First-principles data

formula & system & functional & remark & (+4/+2) charge transition level above the VBM of monolayer WSe₂ [eV] \\
\hline
O vacancy with added 2 H near the interface of amorphous HfO2 on monolayer WSe2 & d_int = 2.0 Å (in a-HfO₂, from interface #1) & HSE06+D3(BJ) & one site in one model; the passivant doesn't stay bonded at the defect; a nearby site is lower; a lower state of another sort isn't counted; an unsure charge correction; this method missed its lab check & 0.69 \\